DFT results

Within HSE06@PBE, tetragonal CdO₂Sn (P4mm) (P = 4.5 GPa) is found to have a theoretical smallest valence-to-conduction band gap at the same k-point of 1.393 eV.
Within DFT (LDA), tetragonal MgO₂Sn (P4mm) is found to have a theoretical smallest valence-to-conduction band gap at the same k-point of 1.944 eV.